DFT results

With GGA-PBEsol, we obtain for AlFeN2SrTi (011) in P2_1/m a surface formation energy of 1.50 J m-2.